Simulation summary

compound; space group; theory; result
Ba2SiTe4; P21/m; r2SCAN; "Voigt–Reuss–Hill shear modulus 10.71 GPa; Young's modulus E in the Hill approximation 27.90 GPa; ν_VRH 0.303; longitudinal sound velocity vl (polycrystalline) 2.739 km/s; polycrystalline transverse sound velocity 1.457 km/s; ΘD (elastic) 143.9 K"
ScSn2Ge; Cmcm; PET-MAD-S 1.6 (machine-learned potential); "Voigt–Reuss–Hill shear modulus 31.71 GPa; Young's modulus E in the Hill approximation 80.99 GPa; highest zone-center phonon frequency of the computed cell 211.8 cm⁻¹; ν_VRH 0.277; longitudinal sound velocity vl (polycrystalline) 4.047 km/s; polycrystalline transverse sound velocity 2.248 km/s"
Y3RuNi2; P4/mmm; MACE-MPA-0 (machine-learned potential); "Voigt–Reuss–Hill shear modulus 37.41 GPa; Young's modulus E in the Hill approximation 98.15 GPa; elastic stiffness c11 157.7 GPa; elastic stiffness c12 50.75 GPa; elastic stiffness c13 53.44 GPa; elastic stiffness c33 151.8 GPa"
Fe4NiPt5Cu2; I4/mmm; EAM (force field); "Voigt–Reuss–Hill shear modulus 38.92 GPa; Young's modulus E in the Hill approximation 109.0 GPa; highest zone-center phonon frequency of the computed cell 262.3 cm⁻¹; enthalpy of mixing ΔH_mix from the P4/mmm end members Fe2Ni3Cu and Fe2Pt3Cu 2.356 meV per atom; ν_VRH 0.401; longitudinal sound velocity vl (polycrystalline) 3.902 km/s"
Fe2Co2PtNi; P-3m1; EAM (force field); "Voigt–Reuss–Hill shear modulus 67.44 GPa; Young's modulus E in the Hill approximation 183.1 GPa; elastic stiffness c11 353.4 GPa; elastic stiffness c12 163.5 GPa; elastic stiffness c13 128.3 GPa; elastic stiffness c33 386.0 GPa"
Zr5Ti2N7; I4/mmm; PET-MAD-S 1.6 (machine-learned potential); "Voigt–Reuss–Hill shear modulus 135.0 GPa; Young's modulus E in the Hill approximation 335.4 GPa; elastic stiffness c11 395.5 GPa; elastic stiffness c12 188.6 GPa; elastic stiffness c13 82.89 GPa; elastic stiffness c33 453.8 GPa"
Au6Ag2Zn3; C2/m; PET-OMat-S (machine-learned potential); "Voigt–Reuss–Hill shear modulus 20.90 GPa; Young's modulus E in the Hill approximation 59.00 GPa; ν_VRH 0.411; longitudinal sound velocity vl (polycrystalline) 3.138 km/s; polycrystalline transverse sound velocity 1.217 km/s; ΘD (elastic) 159.6 K"
BaSrCuAsO; Pm; HSE06; "Voigt–Reuss–Hill shear modulus 32.74 GPa; Young's modulus E in the Hill approximation 82.21 GPa; enthalpy of mixing ΔH_mix from the P21/m end members Ba2CuAsO and Sr2CuAsO 10.98 meV per atom; ν_VRH 0.255; longitudinal sound velocity vl (polycrystalline) 4.263 km/s; polycrystalline transverse sound velocity 2.443 km/s"
AuAgSb; F-43m; PET-MAD-S 1.6 (machine-learned potential); "Voigt–Reuss–Hill shear modulus 8.52 GPa; Young's modulus E in the Hill approximation 24.69 GPa; elastic stiffness c11 85.72 GPa; elastic stiffness c12 79.36 GPa; elastic stiffness c44 16.06 GPa; ν_VRH 0.450"
La2Os4Ga3CuC2; I4mm; PET-MAD-S 1.6 (machine-learned potential); "Voigt–Reuss–Hill shear modulus 81.56 GPa; Young's modulus E in the Hill approximation 204.8 GPa; highest zone-center phonon frequency of the computed cell 647.6 cm⁻¹; ν_VRH 0.255; longitudinal sound velocity vl (polycrystalline) 4.629 km/s; polycrystalline transverse sound velocity 2.653 km/s"
Sr2NiCu3Si2; P3m1; MACE-MPA-0 (machine-learned potential); "Voigt–Reuss–Hill shear modulus 34.66 GPa; Young's modulus E in the Hill approximation 87.74 GPa; elastic stiffness c11 167.8 GPa; elastic stiffness c12 57.10 GPa; elastic stiffness c13 15.04 GPa; elastic stiffness c33 91.84 GPa"
Sr2Pd2Zn3; C2/m; MACE-MPA-0 (machine-learned potential); "Voigt–Reuss–Hill shear modulus 22.27 GPa; Young's modulus E in the Hill approximation 57.55 GPa; ν_VRH 0.292; longitudinal sound velocity vl (polycrystalline) 3.512 km/s; polycrystalline transverse sound velocity 1.902 km/s; ΘD (elastic) 223.8 K"